Computed values

GGA-PBEsol gives tetragonal Gd4BiSbN4 [No. 123] (remark: without LO-TO splitting) a top zone-centre optical mode of 534 cm-1.

MACE-MPA-0 (machine-learned potential) gives cubic CoNi3Se4 [No. 215] (remark: without LO-TO splitting) a top zone-centre optical mode of 240 cm-1.

GGA-PBEsol predicts that trigonal InGaAs2 [No. 156] (lattice parameters set to InGaP2 values) (remark: without LO-TO splitting) has a top zone-centre optical mode of 286 cm-1.

LDA gives rhombohedral PbAs2S4 [No. 166] (remark: without LO-TO splitting) a top zone-centre optical mode of 302 cm-1.

GGA-PBEsol predicts that rhombohedral YCuAl4Ge2 [No. 166] (remark: without LO-TO splitting) has a top zone-centre optical mode of 311 cm-1.

SevenNet-0 (machine-learned potential) gives Fe2CoPdNi4 [P4/mmm] (remark: without LO-TO splitting) a top zone-centre optical mode of 264 cm-1.

PET-MAD-S 1.6+D3(BJ) (machine-learned potential) gives monoclinic K6GaBAs4 [No. 5] (remark: without LO-TO splitting) a top zone-centre optical mode of 976 cm-1.

GGA-PBEsol predicts that tetragonal K2MgGeS4 [No. 121] (remark: without LO-TO splitting) has a top zone-centre optical mode of 391 cm-1.

PET-OMat-S (machine-learned potential) predicts that tetragonal SrPd2CdAl [No. 119] (remark: without LO-TO splitting) has a top zone-centre optical mode of 197 cm-1.

MACE-MPA-0 (machine-learned potential) predicts that rhombohedral LuBiC3N6 [No. 146] (remark: without LO-TO splitting) has a top zone-centre optical mode of 2074 cm-1.

GFN1-xTB (tight binding) gives monoclinic Ga2Al2NP3 [No. 8] (remark: without LO-TO splitting) a top zone-centre optical mode of 404 cm-1.

LDA gives orthorhombic Li2HgSiS2Se2 [No. 42] (remark: without LO-TO splitting) a top zone-centre optical mode of 497 cm-1.

r²SCAN gives tetragonal Ir5Sn2 [No. 123] (remark: without LO-TO splitting) a top zone-centre optical mode of 210 cm-1.

MACE-MPA-0 (machine-learned potential) predicts that monoclinic CrNi2Te4 [No. 12] (remark: without LO-TO splitting) has a top zone-centre optical mode of 193 cm-1.

HSE06+D3(BJ) gives CS14 [R-3m] (at 4.5 GPa) (remark: without LO-TO splitting) a top zone-centre optical mode of 1564 cm-1.

PET-OMat-S (machine-learned potential) predicts that monoclinic SnGe5S6 [No. 10] (remark: without LO-TO splitting) has a top zone-centre optical mode of 241 cm-1.

PBEsol+D3 gives tetragonal K2GeI6 [No. 87] (remark: without LO-TO splitting) a top zone-centre optical mode of 175 cm-1.

MACE-MPA-0+D3(BJ) (machine-learned potential) gives monoclinic SnGa4Te7 [No. 7] (remark: without LO-TO splitting) a top zone-centre optical mode of 224 cm-1.

SevenNet-l3i5 (machine-learned potential) gives KAuBa2Sb2 [P-6m2] (remark: without LO-TO splitting) a top zone-centre optical mode of 109 cm-1.

MACE-MPA-0 (machine-learned potential) predicts that Li3AsSe4 [P-43m] (remark: without LO-TO splitting) has a top zone-centre optical mode of 312 cm-1.

MACE-MPA-0 (machine-learned potential) predicts that orthorhombic TiMnIrPt [No. 47] (remark: without LO-TO splitting) has a top zone-centre optical mode of 252 cm-1.

PET-MAD-S 1.6 (machine-learned potential) gives tetragonal In4AgAl3 [No. 123] (remark: without LO-TO splitting) a top zone-centre optical mode of 218 cm-1.

PBEsol0+SOC predicts that tetragonal Cs2TiWN4 [No. 82] (remark: without LO-TO splitting) has a top zone-centre optical mode of 1139 cm-1.

SevenNet-0 (machine-learned potential) predicts that tetragonal BaTa4S6 [No. 123] (remark: without LO-TO splitting) has a top zone-centre optical mode of 308 cm-1.